Computed values

We ran DFT-PBE on ordered PbS0.25Se0.25Te0.5 (P2/m) and found that its min. Te–1NN distance is 3.239 Å and its longest Te–X distance (X = first-shell neighbor) is 3.287 Å.
When a two-dimensional (2D) nanosheet of ordered SnS0.5Se0.5 is calculated with DFT-PBEsol, the E_vac − E_VBM is 4.30 eV.
When CdSTe4 (Pmn2_1) is calculated with DFT-PBEsol (remark: without LO-TO splitting), the maximum zone-center phonon frequency (no LO-TO splitting) is 266 cm^-1.
We ran DFT-PBE on NiTaP2 (Pnma) and found that its total magnetic moment per atom is 0.00 μB/atom.
When ordered In0.5GaAl0.5O3 (R3) is calculated with DFT-PBE, the low-frequency dielectric constant is 15.0.
When Ti3Ag (Pm-3m) (-1% biaxial strain in the (001) plane) is calculated with DFT-PBEsol (remark: doubtful: differences from other cells or methods may come from unequal k-meshes, smearings or other settings), the maximum atom-resolved spin moment is 0.001 μB.
We ran MACE-MPA-0 (machine-learned potential) on YTi2CoH6 (Amm2) and found that its lowest ω_opt(Γ) (< 0 if imaginary) is 93.08 cm^-1.
We ran DFT-PBE on PdCdInZn (P4mm) and found that its density of states within about 0.2 eV of the Fermi energy is 0.269 states/eV per atom and its mean carrier speed at the Fermi energy is 9.896 10⁵ m/s.